Simulation summary

[DFT (r2SCAN)] VNi3 (I4/mmm): elastic shear modulus = 109 GPa, E-modulus = 283 GPa
[DFT (r2SCAN)] Gd2NiAu (Amm2): elastic shear modulus = 21 GPa, E-modulus = 57 GPa
[DFT (r2SCAN)] ScIrF6 (Fm-3m): elastic shear modulus = 40 GPa, E-modulus = 107 GPa
[r2SCAN+rVV10] CsAlTi2O6 (P-1): elastic shear modulus = 39.2 GPa, E-modulus = 102 GPa
[r2SCAN+rVV10] TlAgCdSe2 (P21/m): elastic shear modulus = 14 GPa, E-modulus = 38 GPa
[r2SCAN+rVV10] Rb4RaPu3O12 (Cm): elastic shear modulus = 20 GPa, E-modulus = 54 GPa
[r2SCAN+rVV10] CsLaCdTe3 (Cmcm): elastic shear modulus = 12 GPa, E-modulus = 29 GPa
[DFT-PBE] Y2ScIn3 (P4/mmm): elastic shear modulus = 24 GPa, E-modulus = 64 GPa
[DFT (r2SCAN)] ScMoNi6 (Pmm2): elastic shear modulus = 78 GPa, E-modulus = 207 GPa
[r2SCAN+rVV10] Tl2InNbTe4 (I-42m): elastic shear modulus = 7 GPa, E-modulus = 20 GPa
[DFT (r2SCAN)] Ir3BeB2 (P63/mmc): elastic shear modulus = 114 GPa, E-modulus = 303 GPa
[DFT (r2SCAN)] EuTaO2N (Pmma): elastic shear modulus = 110 GPa, E-modulus = 280 GPa
[r2SCAN+rVV10] NaTlZn2F6 (P4/mmm): elastic shear modulus = 33 GPa, E-modulus = 88 GPa
[r2SCAN+U] CrRu2O6 (P4_2/mnm): elastic shear modulus = 104 GPa, E-modulus = 272 GPa
[DFT (r2SCAN)] CaSm4Ni2B6 (R-3m): elastic shear modulus = 61.1 GPa, E-modulus = 146 GPa
[r2SCAN+rVV10] BaSiO2Cl2 (P6_3/mmc): elastic shear modulus = 18 GPa, E-modulus = 47 GPa